- GGG (Gd₃Ga₅O₁₂): RPBE spin moment of Gd 6.84 μB